DFT results

Formula, Symmetry, System, Method, Remark, Result, observed
Ni5Au2Sb, I4/mmm, on the lattice of Ni5Mn2Sb, GGA-PBEsol, -, "elastic stiffness coefficient c33 378.8 GPa; elastic stiffness coefficient c44 113.6 GPa; ν_VRH 0.368; polycrystalline longitudinal sound velocity 5.627 km/s; speed of sound (shear waves, polycrystal) 2.572 km/s; Debye temperature ΘD from the average sound velocity 379.4 K", -
BaPb3, R-3m, +1.5% uniaxial strain along [0001], PBEsol+D3(BJ), -, density of states within about 0.4 eV of the Fermi energy 0.513 states/eV per atom, -
Zn3Al3Si2TaO14, #150, -, GGA-PBEsol, -, formation energy -2.48 eV/atom, -
NbCu2CoAl2, Pmma, -2% uniaxial strain along [010], LDA, -, mean atomic volume 12.5 Å^3/atom, -
Hf2Mn3Ru, R-3m, -, GAM, -, magnetization M 0.89 μ_B/atom, -
Sn5Si3, #115, -, GGA-PBEsol, -, lowest Γ-point phonon frequency excluding acoustic modes (imaginary reported as negative) 30.50 1/cm, -
Ga2Co5Fe, #139, +2% uniaxial deformation along [100], GGA-PBEsol, -, magnetization M 1.14 μ_B/atom, -
Ti2Mo2C3, R-3m, -, HSE, -, density of states within about 0.2 eV of the Fermi energy 0.425 states/eV per atom, -
Zr3HfSTe7, #156, under an applied pressure of 3 GPa, rev-vdW-DF2, -, mean atomic volume 26.6 Å^3/atom, -
Ba2Ca2SbBiS, I4mm, -, HSE, -, electron band mass 0.24 m_0, -
InAl5Ag12, #189, -, MACE-MPA-0 (machine-learned potential), -, lowest Γ-point phonon frequency excluding acoustic modes (imaginary reported as negative) 52.39 1/cm, -
Pt3Fe5Mn2, #10, -, optPBE-vdW, doubtful, formation energy -0.01 eV/atom, -
SnMoS2Se2, #12, using the HfSnS2Se2 cell parameters, vdW-DF3-opt2, -, density of states within about 0.2 eV of the Fermi energy 0.404 states/eV per atom, -
1T-Lu2CCl2, -, -, HISS, -, electron band mass 0.46 m_0, -
Al2In3Sb2As3, #44, -, r²SCAN, -, longest As bond length in the first coordination shell 2.657 Å, -
Al2Se3, #33, -0.8% uniaxial deformation along [100], TPSSh, -, theoretical E_gap 1.90 eV, unstrained Al2Se3 (α): band gap = 3.1 eV
CdAs2, #98, +1% isotropic strain within the (110) plane, SevenNet-l3i5+D3(BJ) (machine-learned potential), -, energy difference ΔE with respect to the unstrained lattice 1.091 meV atom⁻¹; mean in-plane stress (negative in compression) 0.692 GPa, -
TiNb4C3, #194, under an applied pressure of 16 GPa, PET-MAD-S 1.6 (machine-learned potential), -, mean atomic volume 12.4 Å^3/atom, -
BrI, #63, -1% isotropic strain within the (001) plane, HSE06+D3, -, theoretical E_gap 2.23 eV, -
Ag3Hf, #129, using the TiAg3 cell parameters, GGA-PBEsol, -, density of states within about 0.2 eV of the Fermi energy 0.419 states/eV per atom, -
LaAg3Sb2, P-3m1, -, r²SCAN, -, theoretical E_gap 0.16 eV, -
Sn2Zr2S7Se, #156, -, LDA, -, electron band mass 0.56 m_0, -
MnBa3Sb2O6, #164, -, HLE17, -, magnetization M 0.37 μ_B/atom, -
PbSrBa2Te4, #10, -, N12, without LO-TO splitting, ω_max(Γ) 123 1/cm, -